MgY4S7 [Cm], element: S, hole: whole; r2SCAN, with a whole hole; first inflection of the S K edge with a whole hole: 2470.8 eV; first peak of the S K edge with a whole hole: 2476.1 eV; cross-section at the first peak of the S K edge with a whole hole: 0.127 Mb; tallest peak of the S K edge with a whole hole: 2476.1 eV
Ga5N3S3 [Pmm2], element: S, hole: whole; r2SCAN, with a whole hole; first inflection of the S K edge with a whole hole: 2471.5 eV; first peak of the S K edge with a whole hole: 2472.4 eV; cross-section at the first peak of the S K edge with a whole hole: 0.153 Mb; tallest peak of the S K edge with a whole hole: 2472.4 eV
Cu3PS4 [Pmn21], element: S, hole: whole; r2SCAN, with a whole hole; first inflection of the S K edge with a whole hole: 2471.3 eV; first peak of the S K edge with a whole hole: 2471.8 eV; cross-section at the first peak of the S K edge with a whole hole: 0.156 Mb; tallest peak of the S K edge with a whole hole: 2471.8 eV